First-principles data

Q: What does rSCAN give for Ge3 Sn1 (P-4m2) (under biaxial strain of -2% in the (100) plane)?
A: The N(E) within ~0.2 eV of E<sub>F</sub> is 0.029 states/eV per atom, the energy difference ΔE with respect to the unstrained lattice is 9.031 meV atom⁻¹ and the mean in-plane stress σ<sub>∥</sub> (positive = tensile) is -2.864 GPa.

Task: estimate the PET-OMAD-S (machine-learned potential) result for Ga5AlN6 (Cm).
Answer: lowest optical-branch frequency at the BZ center (negative for an imaginary mode) 134.9 cm⁻¹

Q: What does LDA give for S2 Se2 Ta1 W1 (P3m1)?
A: The calculated bandgap energy is 0.00 eV.

Task: estimate the r2SCAN result for Ta<sub>3</sub>AlC<sub>2</sub> MAX phase.
Answer: N(E) within ~0.4 eV of E<sub>F</sub> 0.174 states/eV per atom